First-principles data

r²SCAN+rVV10 gives AgIn3As2Se2 [P-4m2] a percent change of axes for 1 percent of volume (a) of 0.33 and a percent change of axes for 1 percent of volume (c) of 0.35.
r²SCAN with spin–orbit coupling gives holes in NbCuK₂Se₄ [Fddd] a Seebeck coefficient at 600 K (doping 1e+18 per cm³) of 739 μV/K, a Seebeck coefficient at 600 K (doping 1e+19 per cm³) of 540 μV/K, a Seebeck coefficient at 600 K (doping 1e+20 per cm³) of 343 μV/K and a Seebeck coefficient at 600 K (doping 1e+21 per cm³) of 157 μV/K.